Simulation summary

At the level of a mean-field microkinetic model on r²SCAN+rVV10//rev-vdW-DF2 (worse than guessing on published processes), thermal atomic layer deposition of platinum on Pt(111) from alternating pulses of Pt(CH$_{3}$)$_{2}$(1,5-cyclooctadiene) and CH$_{3}$CH$_{2}$OH (doses: 10 Pa for 2 s then 100 Pa for 10 s, with 5 s purges, cod: 1,5-cyclooctadiene) (remark: this model missed its lab check; the precursor already loosens a ligand as it lands; the model has no sink for the precursor's carbon, so any that stays limits growth; no growth of Pt, with solid C favoured; that may be false, as this functional puts deposition too far uphill) shows a net number of Pt atoms deposited per unit area per cycle at 100 °C of 0.00 atoms/nm², a net number of Pt atoms deposited per unit area per cycle at 200 °C of 0.00 atoms/nm², a net number of Pt atoms deposited per unit area per cycle at 300 °C of 0.00 atoms/nm² and a net number of Pt atoms deposited per unit area per cycle at 400 °C of 0.00 atoms/nm².